When SnGeC8 in R3m is calculated with rev-vdW-DF2, the formation energy from the elements is 1.17 eV per atom. When Ni6PtMn in Pmm2 is calculated with LDA (remark: doubtful: it includes the strain energy of another functional's geometry), the formation energy from the elements is 0.00 eV per atom. When AlGaInAs3 in Cm is calculated with PBE, the formation energy from the elements is -0.33 eV per atom. When PtBaSb in P-6m2 is calculated with LAK (remark: doubtful: it includes the strain energy of another functional's geometry), the formation energy from the elements is -1.06 eV per atom.